[r²SCAN+rVV10] CsSi4Se10H3 (space group P1, triclinic): heat of formation = -0.49 eV per atom